Simulation summary

ScPt2In (Fm-3m)
functional: r2SCAN
lattice constant a: 6.547 Å
density: 13.02 g/cm³
mean distance to the nearest neighbour: 2.835 Å
shortest distance between two atoms: 2.835 Å

RbGaBr6 (rubidium gallium bromide) (P1)
functional: r2SCAN
lattice constant a: 6.409 Å
lattice constant b: 6.836 Å
lattice constant c: 7.435 Å